ZrMnAu₂ [Fm3̄m] by DFT-r2SCAN => net magnetization 0.00 Bohr magnetons per atom
Mn₇Co₉B₄ [Cmmm] by DFT-r2SCAN => shear modulus 114 GPa, Young's modulus 276 GPa
GaNbO₂ [P2₁/m] by DFT-r2SCAN => volume 14.9 Å³/atom
Ba₅(BO₃)₃Br [C222₁] by a fit to the RPA's screening (on r2SCAN's bands) => range-separation parameter μ 1.34 Å⁻¹
CaTiP₂O₆ [P312] by r2SCAN+U => enthalpy of formation -2.67 eV atom⁻¹
BaAg2MnO6 [P4/nmm] by DFT-r2SCAN (remark: the magnetic order is undecided) => maximum on-site magnetic moment 1.27 Bohr magnetons, magnetisation μ_0M 0.11 T, Fermi-level spin polarization magnitude 57 %, min(E_non-FM) − E_FM 1 meV per magnetic atom
pyrochlore Y₂V₂O₇ by r2SCAN+U => ρ 5.20 g cm⁻³, ΔE vs. competing phases 40 meV atom⁻¹
Ca3AgRuO6 [R-3c] by DFT-r2SCAN => net magnetization 0.00 Bohr magnetons per atom
ZrCO₄ [P1̄] by r2SCAN+rVV10 => enthalpy of formation -2.54 eV atom⁻¹
ordered Hf₀.₂₅Zr₀.₇₅O₂ [P1̄] by DFT-r2SCAN => optical dielectric constant calculated with r2SCAN 4.78
VCrGe2 [C2/m] by DFT-r2SCAN => maximum on-site magnetic moment 2.94 Bohr magnetons, magnetisation μ_0M 0.00 T, Fermi-level spin polarization magnitude 0.00 %
PtO(NO₃)₂ [P2₁] by r2SCAN+rVV10 => enthalpy of formation -0.30 eV atom⁻¹
Ca₂TiReO₆ (100) [P2₁/c] by DFT-r2SCAN (remark: may be polar) => surface energy per unit area 1.52 J m⁻²
LaScHfO₅ [Pna2₁] by DFT-r2SCAN => net magnetization 0.00 Bohr magnetons per atom
Ce₂Co₃P₂N₂ [I4mm] by r2SCAN+rVV10 => ρ 7.60 g cm⁻³, ΔE vs. competing phases 102 meV atom⁻¹, E_coh 5.56 eV atom⁻¹, D(E_F) 0.44 per eV per atom
ordered CaMg₁.₅Zn₀.₅P₂ (0001) [P3̄m1] by DFT-r2SCAN => surface energy per unit area 0.72 J m⁻²